First-principles data

With scalar-relativistic r2SCAN, we obtain for the Rh–Bi pair (neutral atoms, isolated) (lowest state found, E(AB) − E(A) − E(B)) (remark: not checked against measurements) a potential energy of interaction with the atoms 0.9 Å apart of 499.7 eV, a potential energy of interaction with the atoms 1 Å apart of 318.1 eV and a potential energy of interaction with the atoms 1.1 Å apart of 206.3 eV.
With r2SCAN+rVV10, we obtain for zb-Ga0.75Sc0.25N:Y with Y on 12.5% of cation sites (fully relaxed, single Ga30Sc12Y6N48 SQS) an effective coordination number around Ga of 4.0, an average bond length of Ga of 1.970 Å, an effective coordination number around Sc of 4.0, an average bond length of Sc of 2.079 Å, an effective coordination number around Y of 4.0 and an average bond length of Y of 2.215 Å.
With PBE0-D3(BJ)//ωB97X-D3(BJ), we obtain for the gas-phase dissociation HfCp(OH) → Hf(OH) + Cp (remark: not checked against measurements) a ΔE_diss(0 K) of 4.32 eV.
With scalar-relativistic CCSD(T), we obtain for the Ga–Br pair (neutral atoms, isolated) (energy: CM frame, scattering: classical, potential: repulsive part, state: lowest found) (remark: not checked against measurements) a transport cross section at 100 eV of 3.93 Å², a transport cross section at 300 eV of 2.44 Å², a transport cross section at 1000 eV of 1.37 Å² and a transport cross section at 3000 eV of 0.710 Å².
With transition-state theory on HSE06-D3(BJ)//r2SCAN+rVV10, we obtain for the etch step CH3F(g) → CH3 (on 1 Si) + F (on 1 Si) (CH3F breaking its C-F bond) on bare 4H-SiC(11-20) (1.07 nm^2 surface supercell) (remark: not checked against measurements; a lower path may exist; a spin crossing wasn't calculated) a common logarithm of the reaction frequency per free site in s⁻¹ at 250 °C, gas supplied at 1 Torr of 1.0, a common logarithm of the reaction frequency per free site in s⁻¹ at 600 °C, gas supplied at 1 Torr of 2.0, a log10(k/s⁻¹) from the adsorbed state at 25 °C of -0.9, a log10(k/s⁻¹) from the adsorbed state at 250 °C of 5.4 and a log10(k/s⁻¹) from the adsorbed state at 600 °C of 8.8.
With PBEsol on r2SCAN geometries, we obtain for the (110) APB with an in-plane rigid-body translation in gallium phosphide [F-43m, cubic] (translated along the interface relative to the ideal geometry) (remark: not checked against measurements) a planar fault energy of 767 mJ/m².
Calculations on interstitial C at the (101)[010] symmetric tilt grain boundary in θ-CuAl2 (one solute atom per 0.92 nm²) with GGA-PBEsol (remark: not checked against measurements; a lower structure of the clean boundary exists) yield a Rice-Wang embrittlement energy per solute atom, signed negative for embrittlers and positive for cohesion enhancers, solute at its lowest-energy site on either fracture surface of 0.40 eV.
With HSE06-D3(BJ)//r2SCAN+rVV10, we obtain for the reaction Ge2H6(g) → GeH3* + GeH3* (dissociative adsorption) at the two atoms of one dimer (bare Ge and bare Ge) on H-terminated Si0.5Ge0.5(001)-(2×1) apart from the reaction site, pseudomorphically strained to Si (−2.0%) (periodic surface cell, 2.36 nm²) (remark: not checked against measurements; one random arrangement of the alloy) an E_ads of the unreacted molecule (negative = bound) of -0.70 eV and an E_rxn at the most stable site found (product vs. separated reactants) of -2.36 eV.
Calculations on breakdown of CH3NH2 already adsorbed on tungsten (110) into CH3* and NH2* with harmonic transition-state theory on r2SCAN+rVV10//rev-vdW-DF2 (remark: the same calculation in rev-vdW-DF2 missed its lab check on barriers; only an estimate, as no saddle converged) yield a lg(k_fwd/s⁻¹) at 200 °C of 1.1, a lg(k_fwd/s⁻¹) at 300 °C of 2.9, a lg(k_fwd/s⁻¹) at 400 °C of 4.3, a base-10 logarithm of the per-site reverse rate constant in s⁻¹ at 300 °C and unit coverages of -10.6 and a base-10 logarithm of the reactive sticking coefficient at 300 °C of -0.9.
Calculations on the gas-phase dissociation SiBr(NMe2)2 → SiBr(NMe2) + NMe2 with B2GP-PLYP-D3(BJ)//ωB97X-D3(BJ) (remark: not checked against measurements) yield a ΔE_diss(0 K) of 1.99 eV.
Calculations on an adlayer of CH3O on Si-terminated Mo3Si(110) (1.35 nm² cell) with optB88-vdW//rev-vdW-DF2 (remark: not checked against measurements; the surface itself rearranges; at best metastable in rev-vdW-DF2) yield a Ē_f per adsorbate (θ = 12.6 nm⁻², zero of energy: CH4(g), H2O(g), H2(g)) of 0.75 eV.
With B3LYP-D4/C-PCM, we obtain for the third intermediate in the aqueous cleavage of the Si-N bond of Si(NH2)3-NHCH3 (a cluster model of SiCN) by H3PO4 (3 further explicit waters, etchant at 1 mol/L, associative path; at this point: adduct) a d(Si–N) for the bond to the leaving group of 1.969 Å.